HSE06 predicts that V_O defect in the interface region of a-HfO2 on a-Al2O3 (4.1 Å deep in the a-HfO2 layer measured from interface 1, bonded to 3 Hf) (remark: one site in one model; not converged with the cell's size; a lower structure may be missing; this method missed its lab check; includes rebonding) has an ε_vert(+2→+1) − E_VBM(a-HfO2) of 4.57 eV, a reorganization energy in the final charge state, q = +2 → +1 of 1.23 eV, an ε_vert(+1→+2) − E_VBM(a-HfO2) of 1.75 eV, a reorganization energy in the final charge state, q = +1 → +2 of 1.58 eV and a ΔQ = (Σ mi ΔR_i²)^½ between charge states +2 and +1 of 14.3 amu^½ Å.